DFT results

At the r²SCAN+rVV10 level, a gain peak (mostly the antisymmetric deformation of CH3 bonded to three Mo) in the infrared difference spectrum (after less before, reacting groups only, field normal to the surface, 20 cm-1 line width) of the step Pt(MeCp)Me3 → Pt(MeCp)Me2* + Me* on bare Mo(110) (1.1 nm² cell) (remark: not checked against measurements; other bonds also changed, which the equation doesn't show; the product may have lower forms) shows an IR intensity gain per cell, expressed as a single line of equal peak height of 2.7 km/mol.